DFT (PBEsol) predicts that a (100) slab of AuZr8 (space group I4/mmm) (19.1 Å slab) has an electronic DOS in a window of about ±0.2 eV centered on the Fermi energy of 1.310 states/eV per atom.

DFT (PBEsol) predicts that TiMo6 (space group Fmmm) has an electronic DOS in a window of about ±0.2 eV centered on the Fermi energy of 0.707 states/eV per atom, a Hill shear modulus of 105.0 GPa, a Young's modulus (Voigt–Reuss–Hill average) of 276.3 GPa, an isotropic Poisson ratio (VRH) of 0.316, a polycrystalline longitudinal elastic wave velocity v_l of 6.360 km s⁻¹ and a shear sound speed (polycrystalline) of 3.300 km s⁻¹.

r²SCAN+D3(BJ)-ATM predicts that a (110) slab of Zn4AuCa5 (space group P4/mmm) (7.6 Å slab) has an electronic DOS in a window of about ±0.2 eV centered on the Fermi energy of 0.735 states/eV per atom.

DFT-LDA predicts that a (010) slab of AlWO4 (space group Cmmm) (10.0 Å slab) has an electronic DOS in a window of about ±0.2 eV centered on the Fermi energy of 0.374 states/eV per atom.

HSE12s predicts that a (110) slab of Sn2Ag8Mg (space group C2/m) (3.9 Å slab) has an electronic DOS in a window of about ±0.2 eV centered on the Fermi energy of 0.364 states/eV per atom.

HISS predicts that a (110) slab of Rh2WMg (space group P4/mmm) (4.0 Å slab) has an electronic DOS in a window of about ±0.2 eV centered on the Fermi energy of 0.628 states/eV per atom.

DFT (PBEsol) predicts that the (010) surface of Nb2Co3Cu (space group Ama2) (12.3 Å film) has an electronic DOS in a window of about ±0.2 eV centered on the Fermi energy of 1.331 states/eV per atom, a spin polarisation of the electronic states near the Fermi level of -2.92 % and a maximum atom-resolved spin moment of 1.087 μ_B.

HSE06 hybrid DFT gives the (010) surface of Co2PtNi3 (space group Amm2) (6.4 Å film) (remark: doubtful: the run may have ended in a false, metastable or unconverged electronic or spin state) an electronic DOS in a window of about ±0.2 eV centered on the Fermi energy of 0.252 states/eV per atom, a spin polarisation of the electronic states near the Fermi level of 0.62 % and a maximum atom-resolved spin moment of 2.231 μ_B.